Computed values

ordered SrPd₂Sn₁.₅Si₀.₅ [P4̄m2]; r²SCAN; electron occupation of the 4d subshell per palladium atom: 9.4; palladium 4d band centre (filled states only, Fermi level at zero): -3.38 eV; electron occupation of the 5s subshell per tin atom: 1.5; tin 5s band centre (filled states only, Fermi level at zero): -7.56 eV; electron occupation of the 5p subshell per tin atom: 2.9; tin 5p band centre (filled states only, Fermi level at zero): -2.75 eV
La₃Ni₄P₄O₂ [I4/mmm]; r²SCAN; imaginary dielectric function ε2 (interband only) at 3 eV: 6.0; imaginary dielectric function ε2 (interband only) at 5 eV: 5.8
TlVSbCl₆ [P312]; r2SCAN+U+rVV10; conduction-band effective mass parallel to the ab plane: 1.8 m0; me* along c: 1.1 m0
RaCoO2Cl [Cmcm]; r2SCAN+U; spacing between the uppermost valence band and the next one of like spin: 0.68 eV
La2WO6 [P2/c]; r²SCAN; hydrostatic pressure coefficient of the energy gap: -1.4 meV/GPa; computed band-gap deformation potential dE_g/d ln V: 0.18 eV; computed direct-gap volume deformation potential aV: -0.02 eV; B: 129 GPa
sodium plutonium oxide (Na₂PuO₄) [Pbam]; r2SCAN+U; magnetic moment at the Pu site: 1.88 Bohr magnetons
C₁₄H₁₂Cl₂N₂O₂Os [C2/c]; HSE06; computed band gap Eg: 3.22 eV
CdZnPdF6 [P-31c]; r²SCAN; Zn–F nearest-neighbor distance: 2.03 angstrom; Pd–F nearest-neighbor distance: 2.18 angstrom; Cd–F nearest-neighbor distance: 2.24 angstrom
LaCu2AlGe [P4/nmm]; r²SCAN; Cu–Ge nearest-neighbor distance: 2.45 angstrom; Cu–Al nearest-neighbor distance: 2.51 angstrom; La–Ge nearest-neighbor distance: 3.18 angstrom
ZrNiCuAl intermetallic [P6₃mc]; r²SCAN; heat of formation: -0.52 eV per atom
C₈H₁₂ClN₃O [P1̄]; r2SCAN+rVV10; principal EFG component Vzz at the O site: 16.7 ×10²¹ V/m²; EFG asymmetry (O): 0.75; O quadrupolar coupling constant CQ (absolute value): 10.4 MHz; highest ν_NQR(O): 2.86 MHz; principal EFG component Vzz at the Cl site: -3.19 ×10²¹ V/m²; EFG asymmetry (Cl): 0.28
Sc6InSi2 [Immm]; r²SCAN; maximum ρλ over the transport axes: 55.2 ×10⁻¹⁶ Ω m²; degree of spin polarization of the current: 9 %